Calculated properties

According to PBE, InGaAl2N4(100) (I-4) (4.6 Å thick layer) has a surface energy of 2.2 J/m². At the PET-OMat-S (machine-learned potential) level, TaNbC<sub>2</sub> (C2, No. 5) shows an elastic Debye temperature of 505.9 K.